Simulation summary

1T-FeCl₂ (P3̄m1), free-standing 2D crystal, 1 ML by DFT (LDA) -> WF 5.68 eV